[DD-r2SCAN] m-HfO2, N_O-N_O complex, at O sites with 4 Hf neighbors (average 2.20 Å) and 4 Hf neighbors (average 2.20 Å), spin moment 0 μB in the 0 charge state and 1 μB in the -1 charge state, with the 0 charge state in a metastable structure (remark: one charge is never the lowest (negative U); a lower electronic state was found; the host also self-traps holes; such values missed their lab check): E_em for hole capture at q = -1 (vertical, if radiative) = 0.71 eV, E_opt (vertical), hole photoionization to the valence band from charge 0 = 6.35 eV